Calculated properties

TASK gives an extra hydrogen atom in an interstitial position near the boundary between HfO2 (amorphous) and WSe2 (monolayer) (0.4 Å inside 1L WSe2 from interface #2, 1 O neighbours at charge +1, 1 Hf neighbours at charge -1) (remark: one site in one model; one charge is only metastable; its depth differs with its charge; the same calculation in HSE06 missed its lab check) a defect level (+1/0) above the valence band edge of monolayer WSe2 of 3.26 eV and a defect level (+1/-1) above the valence band edge of monolayer WSe2 of 1.93 eV.

HSE06+D3(BJ) gives an O vacancy with added 2 H near the interface of amorphous Al2O3 on monolayer WSe2 (1.7 Å into the amorphous Al2O3 from interface 1) (remark: one site in one model; includes a wider rearrangement of the stack; this method missed its lab check) a defect level (+2/0) above the valence band edge of monolayer WSe2 of 0.81 eV.